Crystal, Space group, Case, Functional, Calculated band gap [eV]
orthorhombic PAsO4, Pnma, (001) in-plane biaxial strain of -0.8%, HSE06@PBE, 6.36
rhombohedral GaBP2, R3m, "(0001) plane strained biaxially by +1.6%, remaining dimensions unchanged", r2SCAN+D3(BJ), 0.90